When an In atom (neighbours O at 2.08, 2.13, 2.13, 2.22 and 2.39 Å; nearest metal Zn at 3.13 Å; 2.81 Å from the defect) at an O vacancy with one H 3.2 Å away (charge 0; as H on metal; the missing O was bonded to 3 In and 1 Ga; the metals nearest to the vacant site are In at 1.9 Å, Zn at 2.1 Å, In at 2.3 Å, Ga at 3.0 Å and Ga at 3.5 Å) in InGaZnO₄ in a low-density amorphous state at 5.53 g/cm³ is calculated with LAK on r2SCAN geometries (remark: a learned potential made the glass; this form is never the stable one in HSE06), the net s spin on the atom (in its PAW sphere) is 0.010 electrons, the net p spin on the atom (in its PAW sphere) is 0.006 electrons and the net d spin on the atom (in its PAW sphere) is 0.001 electrons.